First-principles data

With HSE06, we obtain for BaCu4SnSe4 (Amm2) a calculated band-gap energy of 1.14 eV.

Calculations on B3Ca2H13 (P1) with HSE06 yield a calculated band-gap energy of 3.94 eV.

With r2SCAN, we obtain for Ni3Te2 (P2_1/m) a calculated band-gap energy of 0.00 eV.

Calculations on AlNaS2 (I-4m2) with r2SCANh yield a calculated band-gap energy of 3.73 eV.

With HSE06, we obtain for Al3Br3I12La2 (R3) a calculated band-gap energy of 3.89 eV.

With HSE06, we obtain for Ir3S5Tl (C2/m) a calculated band-gap energy of 1.10 eV.

With PBE, we obtain for CrFeLi2O4 (P2/c) a calculated band-gap energy of 0.45 eV.

Calculations on CrFeNa2S4 (P2/m) with r2SCAN yield a calculated band-gap energy of 0.26 eV.

Calculations on elpasolite-type AlF6NaRb2 with r2SCAN0 yield a calculated band-gap energy of 10.93 eV.

With r2SCAN, we obtain for Li3NaO5Te (P-1) a calculated band-gap energy of 3.57 eV.

With r2SCAN, we obtain for Ba2O11Pa2Pb2 (Amm2) a calculated band-gap energy of 1.84 eV.

With HSE06+D3, we obtain for Ag2Se3Ti (Cmm2) a calculated band-gap energy of 0.00 eV.

Calculations on AlInSe4Si (I-4) with HSE06 yield a calculated band-gap energy of 2.13 eV.

Calculations on HfZrFe4 (F-43m) with r2SCAN yield a calculated band-gap energy of 0.00 eV.

With HSE06, we obtain for CuHgISe (Pna2_1) a calculated band-gap energy of 1.58 eV.

With HSE06, we obtain for ordered Hg0.5Cd0.5O (C2/m) a calculated band-gap energy of 1.96 eV.